Computed values

At the PET-MAD-S 1.6 (machine-learned potential) level, BaCu2Sn2 (space group C2/m, #12) shows a bulk modulus B of 42 GPa.
According to PET-MAD-S 1.6 (machine-learned potential), In3Ga3As4Sb2 (space group P3m1, #156) has a bulk modulus B of 54 GPa.